α-cristobalite SiO2(101) with 4.9 single silanols per nm², reaction O-SiI3* + NH3 → O-SiI2(NH2)* + HI (co-reactant's ligand exchange; following O-H* + SiI4 → O-SiI3* + HI; the grafted Si is bonded to one O of the surface), 1.63 nm² cell
functional: rev-vdW-DF2//r²SCAN+rVV10
remark: not checked against measurements
adsorption energy before reaction (negative if bound): -0.71 eV
reaction energy (from the separated reactants to the separated products): -0.02 eV
reaction energy (from the separated reactants to the separated products, at the best site found): -0.11 eV
reaction energy (from the separated reactants to the adsorbed products, before desorption): -0.40 eV
desorption energy of the gaseous product: 0.37 eV

interstitial In in amorphous TiO₂, electron chemical potential at midgap
functional: HSE06 on r²SCAN geometries
remark: not checked against measurements; a learned potential made the glass
most stable charge state: 3 e

AlH(CH3)2 adsorbed on Al-terminated RuAl(100) precovered with 1.9 tmm per nm², 1.07 nm² cell, tmm: trimethylenemethane
functional: r²SCAN+rVV10//rev-vdW-DF2
remark: the same calculation in rev-vdW-DF2 missed its lab check on clean surfaces
adsorption energy (negative if bound): -2.26 eV
change in adsorption energy from the clean surface (positive if weaker): -0.02 eV

rearranged form of fluorinated α-Al2O3(1-102), with terminal F and bridging F, after replacing 3.3 O per nm² by 2 F each, lateral cell area of 1.22 nm²
functional: r²SCAN+rVV10
remark: a rebuilt layer, which a real surface needn't reach
mean Bader charge before the modification (lifted surface Al bonded to 1 F of the added atoms): 2.62 e
mean Bader charge after the modification (lifted surface Al bonded to 1 F of the added atoms): 2.65 e
mean length of the intact back bonds to F before the modification (lifted surface Al bonded to 1 F of the added atoms): 1.832 Å
mean length of the intact back bonds to F after the modification (lifted surface Al bonded to 1 F of the added atoms): 1.799 Å